Computed values

rhombohedral Ba₃(AsO₄)₂ [R3̄m], temperature: 900, bands: hse06, carriers: electrons, doping: 19 by perturbation theory (r²SCAN) → high-frequency dielectric constant ε∞ used in the AMSET calculation 3.3
chalcopyrite CuAlS₂, carriers: electrons by PBEsol, with HSE06's band energies → acoustic phonon contribution to electron resistivity (to the nearest 5%) 5 %, conduction-band density-of-states mass from the HSE06 band structure 0.50 m_0
KPtBi [P213] by DFT-r2SCAN → cell volume per atom 32.2 Å³ per atom
Ag3Ge5P6 [I-43m], (110) surface by r²SCAN+rVV10 → surface energy σ 1.16 J m-2
Cs3MnO3 [P21/c] by r²SCAN+U → formation energy from the elements -1.64 eV per atom
hexagonal AlNb₃O₆ [P6₃22] by DFT-r2SCAN → B0 183 GPa
rhombohedral NaSbSe₂ [R3̄m] by DFT-r2SCAN → shear modulus μ 25 GPa, Young's modulus (Y) 62 GPa
tetragonal Ag₂BiZn₂AlTe₂O₁₂ (110) [I4₁/acd] by DFT-r2SCAN → surface energy σ 1.25 J m-2
cubic NbW₃ [Pm3̄n] by DFT-r2SCAN → square root of the Fermi-surface average of v_F² 3.85 10⁵ m/s
monoclinic CaLa(O₂)₂F [Cm] by DFT-r2SCAN → B0 82 GPa
triclinic Na₂BiAsS₄ [P1] by r²SCAN+rVV10 → shear modulus μ 14 GPa, Young's modulus (Y) 36 GPa
cubic Ni₂Al (211) [Fm3̄m], spin-paired calculation by DFT-PBEsol → surface energy σ 0.41 J m-2
orthorhombic LuBiS₃ [Pnma] by r²SCANh → calculated electronic band gap 2.84 eV
monoclinic Mg₅SnO₄(BO₃)₂ [P2/m] by DFT-r2SCAN → formation energy from the elements -2.71 eV per atom
orthorhombic Ti₂O₃ [Pbca], gap: own, wavelength: 880, thickness: 30 by r²SCAN+U with independent particles and r²SCAN+U's gap, at long wavelengths → long-wavelength refractive index (IPA) 2.58, IPA birefringence Δn(0) in the static limit 0.076
tetragonal Ag₂ZnSiTe₄ [I4̄], temperature: 600, bands: hse06, carriers: electrons, doping: 19 by perturbation theory (r²SCAN) → high-frequency dielectric constant ε∞ used in the AMSET calculation 9.2